First-principles data

Within DFT (r2SCAN), Y3NiN (#63) is found to have a 4d orbital population per Y atom (occupied states) of 1.9, an EF-referenced center of mass of the occupied Y 4d partial DOS of -1.87 eV, a 3d orbital population per Ni atom (occupied states) of 8.9, an EF-referenced center of mass of the occupied Ni 3d partial DOS of -1.80 eV, a 2p orbital population per N atom (occupied states) of 4.2 and an EF-referenced center of mass of the occupied N 2p partial DOS of -3.32 eV.

YPaSe4 (#12) was studied in r2SCAN+rVV10, where its 4d orbital population per Y atom (occupied states) equals 1.7, its 6d orbital population per Pa atom (occupied states) equals 2.7, its 5f orbital population per Pa atom (occupied states) equals 1.6, its DOS-weighted average of E − E_VBM over occupied Pa 5f states equals -1.29 eV, its 4p orbital population per Se atom (occupied states) equals 4.4 and its DOS-weighted average of E − E_VBM over occupied Se 4p states equals -1.92 eV.

MgTiAg2 (Fm-3m) was studied in DFT (r2SCAN), where its 3d orbital population per Ti atom (occupied states) equals 3.1, its EF-referenced center of mass of the occupied Ti 3d partial DOS equals -1.24 eV, its 4d orbital population per Ag atom (occupied states) equals 9.8 and its EF-referenced center of mass of the occupied Ag 4d partial DOS equals -5.31 eV.

Within DFT (r2SCAN), V3W3Ge2 (#155) is found to have a 4p orbital population per Ge atom (occupied states) of 3.1 and an EF-referenced center of mass of the occupied Ge 4p partial DOS of -4.39 eV.

PbBi2TeO8 (Cmmm) was studied in DFT (r2SCAN), where its 6s orbital population per Pb atom (occupied states) equals 1.0, its DOS-weighted average of E − E_VBM over occupied Pb 6s states equals -8.22 eV, its 6p orbital population per Pb atom (occupied states) equals 0.9, its DOS-weighted average of E − E_VBM over occupied Pb 6p states equals -4.58 eV, its 6s orbital population per Bi atom (occupied states) equals 1.8 and its DOS-weighted average of E − E_VBM over occupied Bi 6s states equals -8.60 eV.

Fe2AsTe3 (#6) was studied in DFT (r2SCAN), where its 5s orbital population per Te atom (occupied states) equals 1.8, its EF-referenced center of mass of the occupied Te 5s partial DOS equals -12.08 eV, its 5p orbital population per Te atom (occupied states) equals 4.1 and its EF-referenced center of mass of the occupied Te 5p partial DOS equals -3.97 eV.

Ba3Ac2UAs6 (#12) was studied in r2SCAN+rVV10, where its 5f orbital population per U atom (occupied states) equals 2.7, its DOS-weighted average of E − E_VBM over occupied U 5f states equals -0.58 eV, its 4s orbital population per As atom (occupied states) equals 1.6, its DOS-weighted average of E − E_VBM over occupied As 4s states equals -9.10 eV, its 4p orbital population per As atom (occupied states) equals 4.1 and its DOS-weighted average of E − E_VBM over occupied As 4p states equals -1.15 eV.

ZrIr (#11) was studied in DFT (r2SCAN), where its 4d orbital population per Zr atom (occupied states) equals 3.0, its EF-referenced center of mass of the occupied Zr 4d partial DOS equals -2.80 eV, its 5d orbital population per Ir atom (occupied states) equals 8.0 and its EF-referenced center of mass of the occupied Ir 5d partial DOS equals -3.01 eV.